Calculations on the aqueous species PdI(H2O)3⁺ (S = 0 state in square-planar geometry) with B3LYP-D4/C-PCM with no outer waters yield a Pd–I bond length of 2.610 angstrom, a length of the shortest Pd–OH₂ bond of 2.048 angstrom and a d_max(Pd–OH2) of 2.144 angstrom.